First-principles data

formula, symmetry, system, method, remark, a_iso for calcium-43 [MHz], anisotropic ⁴³Ca hyperfine constant b (A∥ = a + 2b) [MHz]
bixbyite Y2O3, -, "Hf-Ca pair (Hf(Y)–Ca(Y)), charge -1, spin 1/2, on the Y site with 6 O at a mean 2.28 Å and the Y site with 6 O at a mean 2.28 Å, about C1 symmetry, nucleus: Ca with 6 O at 2.35 to 2.46 Å, part of the defect, 5.4 Å from the atom with the most spin", DD-PBE0 on HSE06 geometries, the isotropic part lacks core polarization, -0.42, -0.02
baddeleyite-type HfO2, -, "Ca-C pair (Ca(Hf)–C(O)), charge -1, spin 1/2, on the O site with 3 Hf at a mean 2.08 Å, about C1 symmetry, nucleus: Ca with 6 O at 2.20 to 2.41 Å, part of the defect, 2.93 Å from the atom with the most spin", DD-PBE0 on HSE06 geometries, the isotropic part lacks core polarization, 0.73, -0.07
wurtzite GaN, P63mc, "Ca on Ga's site next to Li on Ga's site, charge -2, spin 1/2, about Cs symmetry, nucleus: Ca with 5 N at 2.19 to 2.93 Å, part of the defect, 2.19 Å from the atom with the most spin", r2SCAN on HSE06 geometries, the isotropic part lacks core polarization, -20.2, -6.79
beta-Ga2O3, C2/m, "Ca on Ga's site next to interstitial H, charge +1, spin 1/2, on the Ga site with 6 O at a mean 2.00 Å, about C1 symmetry, nucleus: Ca with 6 O at 2.14 to 2.31 Å, part of the defect, 2.31 Å from the atom with the most spin", HSE, the isotropic part lacks core polarization, 2.20, -0.50
wurtzite AlN, #186, "Zn-Ca pair (Zn(Al)–Ca(Al)), charge -1, spin 1/2, about Cs symmetry, nucleus: Ca with 5 N at 2.18 to 2.89 Å, part of the defect, 2.19 Å from the atom with the most spin", DD-PBE0 on HSE06 geometries, the isotropic part lacks core polarization, -16.5, -7.53